DFT results

transition state of the gas-phase ligand exchange Mo(CH2CHCH2)4 + SiH3N(CH3)2 → Mo(CH2CHCH2)3(N(CH3)2) + SiH3CH2CHCH2, singlet path by ωB97X-D3(BJ) => length of the forming Si–C bond 2.23 Å, Mayer bond order (MBO) of the Si–C bond being formed 0.56
product complex for the gas-phase ligand-exchange reaction In(CH$_{3}$)$_{3}$ + SiF$_{4}$ → In(CH$_{3}$)$_{2}$F + SiF$_{3}$CH$_{3}$, singlet by ωB97X-D3(BJ) => r(Si–C) for the bond made in the reaction 1.85 Å, MBO(Si–C) for the bond formed during the reaction 1.15